1. MgTe (R-3m), +1% biaxial strain in the (0001) plane: r2SCAN+D3(BJ) (remark: without LO-TO splitting) top zone-centre optical mode 253 cm^-1